ordered AlAs₀.₇₅Sb₀.₂₅ (No. 25), +1% equibiaxial strain in (001)
functional: r2SCAN
softest optical mode frequency at q = 0 (negative if unstable): 75.21 cm-1
isotropic average of the lattice thermal conductivity tensor at room temperature: 49.95 W m-1 K-1
isotropic average of the lattice thermal conductivity tensor at room temperature in the absence of isotopic disorder: 50.87 W m-1 K-1

Cd₆S₄SeTe (No. 156)
functional: PBEsol
enthalpy of formation: -0.56 eV/atom

AuIn₃As₂Te₂ (No. 115)
functional: r2SCAN
softest optical mode frequency at q = 0 (negative if unstable): 15.73 cm-1

CdTe5 (P2/m), on the lattice of MnTe5
functional: HSE06
average DOS within approximately ±0.4 eV of the Fermi level: 0.346 states/eV per atom